First-principles data

formula & symmetry & case & method & remark & step-edge binding energy E$_{b}$ (most favourable terrace site to most favourable step site, positive for attraction to the step) [eV] & change in step line energy upon O segregation from the terrace to the step edge [meV/Å] & log₁₀(θ$_{step}$/θ$_{terrace}$) for the most favorable step and terrace sites in the dilute Boltzmann limit at 25 °C & log₁₀(θ$_{step}$/θ$_{terrace}$) for the most favorable step and terrace sites in the dilute Boltzmann limit at 200 °C & log₁₀(θ$_{step}$/θ$_{terrace}$) for the most favorable step and terrace sites in the dilute Boltzmann limit at 400 °C \\
\hline
copper & Fm$\bar{3}$m & atomic oxygen adsorbed on the (111) surface, oxygen coverage of one atom per 7.6 Å of step, on unreconstructed vicinal (332) with terraces of width 11.7 Å and close-packed B steps exposing triangular microfacets & RPBE on rescaled PBEsol geometries & not checked against measurements & 0.25 & -33 & 4.3 & 2.7 & 1.9 \\